{"formula": "CaBi2O6", "sg": "P-31m", "case": "+0.5% biaxial strain in the (10-10) plane", "xc": "r2SCAN", "remark": "doubtful", "harmonic mean of the directional hole effective masses [mₑ]": 3.652}